First-principles data

EuRh2 (Fd-3m), under biaxial strain of -3.6% in the (001) plane by BEEF-vdW → density of states within about 0.2 eV of the Fermi level 2.631 states/eV per atom, spin polarisation near the Fermi level 75.12 %, largest spin moment on one atom 6.504 μB, energy relative to the unstrained cell 26.97 meV/atom, mean in-plane stress, positive in tension -6.478 GPa
IrOSc3 (R-3c) by PBEsol → density of states within about 0.2 eV of the Fermi level 1.022 states/eV per atom
BaCu3O4 (Cmmm), [100] axis strained uniaxially by -1.5% by r²SCAN (remark: doubtful: the run may have ended in a false, metastable or unconverged electronic or spin state) → density of states within about 0.2 eV of the Fermi level 0.370 states/eV per atom, largest spin moment on one atom 0.000 μB, energy relative to the unstrained cell 43.15 meV/atom, uniaxial stress, positive in tension -2.553 GPa
AlAsHf3 (Cmcm) by LDA → density of states within about 0.2 eV of the Fermi level 0.658 states/eV per atom